Calculations on the H interstitial at the a-SiO2/a-InGaZnO4 interface, structural model 2 (2.0 Å from interface 2 in a-SiO2, bonded to 1 O for q = +1 and to 1 Ga + 1 In for q = -1) with HSE06 hybrid DFT (remark: one site in one model) yield a net spin polarization N↑ − N↓ in charge state +1 of 0.00 μB, a shortest bond length of the H atom, to O, charge state +1 of 0.975 Å and an atomic charge of H in the intrinsic atomic orbital basis, charge state +1 of 0.39 e.
With B2GP-PLYP-D3(BJ)//ωB97X-D3(BJ), we obtain for the gas-phase dissociation GaMeEt → GaMe + C2H5 (remark: not checked against measurements) a bond dissociation energy (BDE) at 0 K of 1.20 eV.
With PBEsol on r2SCAN+rVV10 geometries, we obtain for an isolated slab with 8 metal-atom layers built from bulk ferroelectric Pca21 HfO2 in the (011) orientation (polar axis [001], Cl-substituted surfaces, 1 O per 37 Å² on each face exchanged for 2 Cl apiece) (remark: not checked against measurements; includes the effect of the field from its faces' net charge; it may have no barrier to the lower form; only metastable) a surface excess energy per unit area, averaged over the top and bottom surfaces and referenced to the crystal and free HCl and H2O at 0 K of 0.800 J m-2 and a relative energy ΔE with the bulk m-phase (P21/c) and isolated HCl and H2O at 0 K as reference states of 291.9 meV per cation.
Calculations on the H(i)–Zr(Al) center in alpha-Al2O3 (charge -1, C3 symmetry, local vibrational mode: the highest of 2, mainly a stretch of Zr-H) with r2SCAN meta-GGA yield a ν_harm of 2318 cm-1 and a harmonic wavenumber with deuterium substituted for the hydrogen atom of the defect of 1651 cm-1.
Calculations on the reactant complex of the gas-phase oxidative addition Ir(EtCp) + HCl → IrH(EtCp)Cl (triplet state) with ωB97M-V//ωB97X-D3(BJ) (remark: not checked against measurements; strong spin-orbit coupling is left out) yield a relative enthalpy ΔH at 298 K (isolated reactants taken as zero) of -84.2 kJ mol⁻¹.
Calculations on the etch step (*O)3Si(CH3) + HF(g) + H2O(g) → (*O)2SiF(CH3) + *OH + H2O(g) (HF breaking the Si-O back bond, with H2O as the proton's relay) on amorphous SiO2 functionalized with Si-CH3 at 4.1 groups per nm² (initial d(Si-O) = 1.62, 1.64, 1.67 Å and d(Si-C) = 1.85 Å at the reacting Si, 1.62 Å bond broken, cell area 1.45 nm²) with HSE06-D3(BJ)//r2SCAN+rVV10 with a CCSD(T) cluster correction (remark: not checked against measurements; may include the release of crowding strain; one patch of a glass that a learned potential made; one site of one small amorphous model) yield a reaction energy from separated reactants to separated products of -0.07 eV and an adsorbed product complex energy with respect to the isolated reactants of -0.54 eV.
With transition-state theory on optB88-vdW//r2SCAN+rVV10, we obtain for MoCl5 adsorbed on a full inhibitor layer of iodoethane (bound by EtI → C2H4* + I* + ½ H2; 2.7 per nm²) on bare W(110) (1.48 nm² cell) (remark: not checked against measurements; it binds more strongly between the inhibitors; the adsorbed precursor is ionized, so this holds only at about one per cell; with estimated vibrations) an Arrhenius desorption activation energy of the intact molecule at 400 °C of 1.43 eV, a common logarithm of k_des in s⁻¹ for the molecularly adsorbed species leaving intact at 250 °C of 3.0, a common logarithm of k_des in s⁻¹ for the molecularly adsorbed species leaving intact at 400 °C of 6.1 and a common logarithm of k_des in s⁻¹ for the molecularly adsorbed species leaving intact at 550 °C of 8.1.
With HSE06 hybrid DFT, we obtain for 6.25 cat.% Gd + 3.12 cat.% Ce co-doped tetragonal ZrO2 (P42/nmc) with compensating O vacancies on 1.56% of O sites (cell and ions relaxed to zero stress, single Zr29Gd2CeO63 SQS cell) (remark: not checked against measurements) an average high-frequency dielectric constant ε∞ of 4.71.
With transition-state theory on ωB97M-V//r2SCAN+rVV10, we obtain for MoO2Cl2 adsorbed on a full inhibitor layer of butanethiol (bound by BuSH + OH* → C4H9S* + H2O; 2.7 per nm²), less one molecule per cell, on amorphous TiO2 with 4.1 OH/nm² (1.46 nm² periodic slab model) (remark: not checked against measurements; one patch of a glass that a learned potential made; with estimated vibrations) an Arrhenius desorption activation energy of the intact molecule at 400 °C of 1.50 eV, a common logarithm of k_des in s⁻¹ for the molecularly adsorbed species leaving intact at 250 °C of 3.4, a common logarithm of k_des in s⁻¹ for the molecularly adsorbed species leaving intact at 400 °C of 6.7 and a common logarithm of k_des in s⁻¹ for the molecularly adsorbed species leaving intact at 550 °C of 8.7.
Calculations on a N(Si) center in beta-Si3N4 (space group P6_3/m) (charge -2, C1 symmetry, atom: the defect's N, with 2 N as neighbours) with r2SCAN meta-GGA (remark: the defect has a further local mode, which wasn't calculated) yield an Einstein frequency along the stiffest axis (all other atoms fixed) of 719 cm-1, an Einstein wavenumber along the intermediate principal axis (all other atoms fixed) of 677 cm-1 and an Einstein-oscillator wavenumber ν̃_E for one atom vibrating along its axis of smallest force constant in an otherwise rigid lattice of 323 cm-1.
Calculations on a surface Ru atom (bonded to 9 Ru, and to Cl of the adsorbate; 1.2 Å below the adsorbate-free surface's top heavy atom; one of 3 alike) beside reacted Si(nPr)Cl3 (split into C3H7ClSi (on O and Ru) and 2 × Cl (on Ru)) on (2×2)-O/Ru(0001) (0.25 ML, hcp hollow) (coverage 0.99 × 10¹⁴ cm⁻²) with RPBE ΔSCF on r2SCAN+rVV10 geometries (remark: its lab check passed, but had no case like this; other products may be lower) yield a Ru 3d5/2 core-level binding energy relative to EF (calibrated against one experimental peak) of 279.72 eV and a ΔEB(Ru 3d5/2) relative to the substrate line of -0.28 eV.
With optB88-vdW//r2SCAN+rVV10, we obtain for the reaction C2H3O2* + H2O → AcOH + OH* at a full inhibitor layer of acetic acid (bound by AcOH + OH* → C2H3O2* + H2O; 4.5 per nm²) on hydroxylated m-ZrO2(-111) with 4.5 bridging OH/nm² (1.33 nm² periodic slab model) (remark: r2SCAN+rVV10 missed its lab check on layers' densities and losses; a higher saddle may lie on the way; the saddle may be that of another motion) a surface reaction barrier starting from the adsorbed state of 1.38 eV and an ETS relative to the separated reactants of 0.21 eV.
With r2SCAN meta-GGA, we obtain for the H(i)–Fe(i) center in Si (charge +2, Cs symmetry, local vibrational mode: the only one found about its light atoms, an asymmetric Si-H-Si stretch) (remark: further local modes may be missing; rough, as the stretch pulls hard on its neighbours) a ν_harm of 2014 cm-1, a harmonic vibrational frequency (64-site supercell, single k-point) of 2049 cm-1 and a harmonic wavenumber with deuterium substituted for the hydrogen atom of the defect of 1433 cm-1.
With HSE06 on r2SCAN geometries, we obtain for an In atom (with a share of the trapped electrons; neighbours O at 2.13, 2.14, 2.21 and 2.24 Å; nearest metal In at 2.81 Å; 1.72 Å from the defect) at an O vacancy (charge 0; the missing O was bonded to 2 In and 1 Ga; nearest metals In at 1.7 Å, In at 1.8 Å, Ga at 2.2 Å, Ga at 2.9 Å and In at 3.4 Å) in a-InGaZnO4 (low density, 5.24 g/cc) (remark: such values missed their lab check, which had only other elements; a learned potential made the glass) a ¹¹⁵In C_Q of -188 MHz and an EFG asymmetry parameter η of 0.69.
Calculations on a recoil event initiated on the germanium sublattice of Ge (space group Fd-3m) (4-fold coordinated by Ge, 144 atoms in the cell, 0 K, knock-on direction ≈3° from [100] and 52° from an outward bond vector, Ge atom 1.5 Å ahead and 1.9 Å off that line, one run with recoil energy 17.2 eV) with r2SCAN molecular dynamics yield a kinetic energy of the primary knock-on atom at 663.73 fs of 0.25 eV.
Calculations on gaseous Mo(NtBu)Cl⁻ (triplet, anion of: (tert-butylimido)chloromolybdenum) with PBE0-D3(BJ)//ωB97X-D3(BJ) (remark: the singlet is spin-contaminated, so the true gap is probably about twice this) yield a ΔE_elec(singlet − triplet) of 0.29 eV.
Calculations on a Mg(In) center in InAs (indium arsenide) (q = -1, defect density 1×10²⁰ cm⁻³, without phonon-carrier scattering) with HSE06 (partly with r2SCAN force constants) + T-matrix and Boltzmann transport (remark: the same calculation in r2SCAN missed its lab check on dopants that give free carriers; the defect's scattering is probably a little low; the change in the bonds probably reaches beyond the atoms calculated) yield a lattice thermal conductivity at 300 K with defect scattering from force-constant changes only of 22.4 W/m·K.
With optB88-vdW//rev-vdW-DF2, we obtain for Ti(N(CH3)2)2NCl adsorbed on N/Ti-terminated TiN(100) (remark: the same calculation in rev-vdW-DF2 missed its lab check) an E_f [Ti(s)/CH4(g)/NH3(g)/HCl(g)/H2(g) references] of -2.19 eV.
With ωB97M-V/SMD//B3LYP-D4, we obtain for the B-O bond-breaking reaction in wet etching of borosilicate glass (modeled as a BF2-OSi(OH)3 cluster) by aqueous HF2⁻ (with 3 extra explicit water molecules and 1 M etchant, via an associative route) (remark: this method missed its lab check) a Gibbs energy of the addition intermediate at 25 °C measured from the isolated reactants of -70.3 kJ mol⁻¹ and a ΔG of the product complex vs. separated reactants (25 °C) of -84.9 kJ mol⁻¹.
Calculations on an In atom (bonded to 6 O; 2.87 Å from the defect) at interstitial H (charge -1; as H on metal; nearest metals Zn at 1.7 Å, Zn at 1.7 Å, Zn at 1.8 Å, In at 2.9 Å and Zn at 3.3 Å) in amorphous phase of In-Ga-Zn-O with 5:1:6 cation stoichiometry with LAK on r2SCAN geometries (remark: such values missed their lab check, which had only other elements; a learned potential made the glass; usually not the lowest form at this charge; includes a lasting rearrangement of the glass) yield a ¹¹⁵In C_Q of 191 MHz.
With HISS + transition-state theory with a kT/h prefactor, we obtain for a Si dangling bond (backed by two Si and one O) near the interface of HfSiO4 on Si(001) (0.6 Å into the Si from interface 2, the lower (001) face of Si against HfSiO4, total charge +1, reaction: Si-H + H in a bond of the channel → bare Si + H2) (remark: one path at one site in one model; the same calculation in HSE06 missed its lab check) a log10 of the zero-point-energy-corrected forward reaction frequency in Hz (s⁻¹) at 125 °C of -10.7, a log10 of the zero-point-energy-corrected forward reaction frequency in Hz (s⁻¹) at 400 °C of -0.8, a log10(k_reverse [s⁻¹]) at 125 °C, incl. ZPE of 0.9 and a log10(k_reverse [s⁻¹]) at 400 °C, incl. ZPE of 6.0.
Calculations on the reaction Al(EtCp)I2* → Al(EtCp)I* + I* on Al/Ir-terminated IrAl(110) with rev-vdW-DF2 (remark: this method missed its lab check; the barrier may be too low, as DFT didn't follow the whole path; the barrier may be far too high, as the path may not begin at the reactant's lowest pose) yield an activation energy from the adsorbed reactant of 0.53 eV and an apparent activation energy relative to the gas-phase reactant of -3.13 eV.
With r2SCAN meta-GGA, we obtain for the P(In)–O(P) center in InP (indium phosphide) (lowest-energy configuration for each charge state) a trace of the relaxation volume tensor for q = +3, EF at the VBM of 3.0 Å3, an Ω_rel for q = +3 with EF at the conduction-band minimum of 44.1 Å3, a change in formation energy per unit tensile biaxial strain in the (001) plane for charge state +3 with the Fermi level at the valence band maximum of -12 meV/%, a strain sensitivity of the defect formation energy under [110] uniaxial tensile stress, signed minimum over orientations (q = +3, Fermi level at VBM) of -28 meV/% and a maximum strain derivative of the defect formation energy over orientations, uniaxial tension along [110], charge state +3, Fermi level at the VBM of 16 meV/%.
Calculations on an O atom (bonded to 1 Ga and 3 Zn; 2.89 Å from the defect) at interstitial H (charge -1; as a hydroxyl; nearest metals Zn at 2.4 Å, Zn at 2.6 Å, Zn at 2.6 Å, Ga at 2.7 Å and In at 2.7 Å) in amorphous phase of In-Ga-Zn-O with 1:1:4 cation stoichiometry with r2SCAN meta-GGA (remark: such values missed their lab check; a learned potential made the glass; the structure isn't a minimum in HSE06; it may ionize in a larger cell; metals trap two of the electrons, and in HSE06 such forms are almost never as stable as charge +1) yield a ¹⁷O quadrupole coupling constant (C_Q) of 2.48 MHz and an EFG asymmetry parameter η of 0.22.